c-In2O3, complex of C substituting for O and a vacancy on the O sublattice by HSE06 → pairing energy for Fermi level at the conduction band minimum (isolated defects minus complex) 1.59 eV, pairing energy for neutral defects (isolated defects minus complex) 1.59 eV
ferroelectric orthorhombic HfO2, complex of Mg substituting for Hf and Zr substituting for Hf by PBE0 → pairing energy for (Mg_Hf-Zr_Hf)′′ formed from Mg_Hf′′ + Zr_Hf^× (isolated defects minus complex) 0.04 eV
4H-SiC in P63mc, S on C's site next to interstitial F by HSE06 → pairing energy for Fermi level at the valence band maximum (isolated defects minus complex) -0.52 eV, pairing energy for Fermi level in the middle of the gap (isolated defects minus complex) 1.23 eV, pairing energy for Fermi level at the conduction band minimum (isolated defects minus complex) 0.56 eV, pairing energy for neutral defects (isolated defects minus complex) 3.69 eV
alpha-quartz SiO2, complex of Zr substituting for Si and a vacancy on the Si sublattice by HSE06 (remark: Zr_Si–v_Si can rearrange into a lower defect) → pairing energy for (Zr_Si-V_Si)^× formed from Zr_Si^× + V_Si^× (isolated defects minus complex) 2.50 eV, pairing energy for (Zr_Si-V_Si)′ formed from Zr_Si^× + V_Si′ (isolated defects minus complex) 4.27 eV
h-BN, complex of a B-on-N antisite and a N-on-B antisite by HSE06 → pairing energy for Fermi level in the middle of the gap (isolated defects minus complex) 6.88 eV, pairing energy for neutral defects (isolated defects minus complex) 6.88 eV
cubic Y2O3, complex of F substituting for O and a vacancy on the Y sublattice by PBE0 (remark: the host may rearrange around F_O–v_Y(+1)) → pairing energy for (F_O-V_Y)^• formed from F_O^• + V_Y^× (isolated defects minus complex) 0.90 eV
alpha-Al2O3 in R-3c, Hf on Al's site next to La on Al's site by PBE0 (remark: Hf_Al–La_Al(+3) may not be converged) → pairing energy for (Hf_Al-La_Al)^••• formed from Hf_Al^• + La_Al^•• (isolated defects minus complex) -0.21 eV
HfZrO4 in Pc, complex of Al substituting for Zr and Ta substituting for Hf, ordered alloy structure by r2SCAN (remark: some electrons of Al_Zr–Ta_Hf(-3) may be the host's own) → pairing energy for (Al_Zr-Ta_Hf)′′′ formed from Al_Zr′ + Ta_Hf′′ (isolated defects minus complex) -0.01 eV